1. trigonal Hf2TiSiC4 in P3m1, #156: AM05 calculated Eg 0.8 eV
2. trigonal InGa7Se6S2 in P3m1, #156, under an applied pressure of 1 GPa: r2SCAN+D3(BJ) unit cell dimension a 3.722 Å, cell length c 31.44 Å, density 5.022 g/cm3, ⟨dNN⟩ 2.435 Å, shortest Ga–X distance (X in the first shell) 2.366 Å, longest Ga bond length in the first coordination shell 2.594 Å
3. Pt6CdAg3 in Pm, +0.75% biaxial strain in the (010) plane: r²SCAN lowest zone-center optical phonon frequency (negative if imaginary) 33.36 cm-1
4. trigonal Cd2MgS2Te in P3m1, #156: r²SCAN hole effective mass (harmonic mean over directions) 0.318 m_0